DFT results

We ran rev-vdW-DF2 on the band of the rock of GeH3 bonded to Ge (2 modes per cell) at the reacting site after the step GeH4(g) + Cl* → GeH3* + HCl(g) (at a surface Ge atom next to Si) on Cl-capped (001) face of silicon with 2×1 periodicity (cell area 2.4 nm²) (remark: not checked against measurements; the product may have lower forms) and found that its infrared intensity per cell for polarization perpendicular to the surface is 0.2 km/mol. When the band of the bend of OH bonded to two Hf (mixed with the antisymmetric Hf-O stretch of O bonded to two Hf; the 4th highest in wavenumber of 6 such; 5 modes per cell) at the reacting site before the step O-H* + O-HfCl3* → (O)2HfCl2* + HCl (earlier: HfCl4 binds at O-H and loses Cl as HCl) on amorphous HfO<sub>2</sub> surface with 6.7 OH groups per nm² (cell area 1.2 nm²) is calculated with rev-vdW-DF2 (remark: not checked against measurements; one small patch, and a learned potential made the glass), the infrared intensity per cell for polarization perpendicular to the surface is 120 km/mol. When the band of the Hf-N stretch of NH2 bonded to Hf (mixed with the rock of NH2 bonded to Hf; one mode per cell) at the reacting site after the step O-HfI3* + NH3 → O-HfI2(NH2)* + HI (earlier: HfI4 binds at O-H and loses I as HI) on Q³ α-cristobalite SiO<sub>2</sub>(101) surface (4.9 SiOH nm⁻²) (cell area 1.6 nm²) is calculated with DFT (PBEsol) (remark: not checked against measurements; another conformer than in r2SCAN+rVV10; the product may have lower forms; rough, from few k-points), the IR intensity per cell summed over both in-plane directions is 63 km/mol. When the band of the antisymmetric N-H stretch of weakly hydrogen-bonded NH2 bonded to Si (4 modes per cell) at the reacting site before the step N-H* + HfCl4 → N-HfCl3* + HCl on β-Si<sub>3</sub>N<sub>4</sub>(0001) functionalized with NH<sub>2</sub> at 6.0/nm² and NH at 6.0/nm² (cell area 1.5 nm²) is calculated with DFT (PBEsol) (remark: not checked against measurements; rough, from few k-points), the IR intensity per cell summed over both in-plane directions is 140 km/mol. We ran r2SCAN+rVV10 on the band of the Ge-S stretch of S bonded to Ge and Hf (mixed with the Hf-S stretch of S bonded to Ge and Hf; one mode per cell) at the reacting site after the step S-H* + Hf(NMe2)4 → S-Hf(NMe2)3* + HNMe2 on dimerized Ge(100)-(2×1) slab with one Ge–SH and one Ge–H bond per dimer (all Ge–SH on the same side of the row) (cell area 1.3 nm²) (remark: not checked against measurements; the product may have lower forms) and found that its infrared intensity per cell for polarization perpendicular to the surface is 45 km/mol. When the band of the C-H stretch of CH3 bonded to N (the 2nd highest in wavenumber of 3 such; one mode per cell) at the reacting site after the step SiMe3* → SiMe2* + Me* (earlier: SiMe3(NMe2) dissociates at its bond to NMe2) on bare Ru(0001) (1.0 nm² cell) is calculated with rev-vdW-DF2 (remark: not checked against measurements; the product may have lower forms), the infrared intensity per cell for polarization perpendicular to the surface is 0.1 km/mol. When the band of the symmetric C-H stretch of CH3 bonded to N (2 modes per cell) at the reacting site before the step O-H* + O-SiMe2(NMe2)* → (O)2SiMe2* + HNMe2 (earlier: SiMe2(NMe2)2 binds at O-H and loses NMe2 as HNMe2) on OH-terminated α-Al<sub>2</sub>O<sub>3</sub>(0001) with 15.3 bridging OH nm⁻² (cell area 1.4 nm²) is calculated with r2SCAN+rVV10 (remark: not checked against measurements), the infrared intensity per cell for polarization perpendicular to the surface is 150 km/mol. When the band of the bend of OH bonded to Ga (the higher in wavenumber of 2 such; one mode per cell) at the reacting site before the step O-H* + TiCl4 → O-TiCl3* + HCl on amorphous InGaZnO<sub>4</sub> surface with 6.9 OH groups per nm² (cell area 1.2 nm²) is calculated with r2SCAN+rVV10 (remark: not checked against measurements; one small patch, and a learned potential made the glass), the infrared intensity per cell for polarization perpendicular to the surface is 19 km/mol.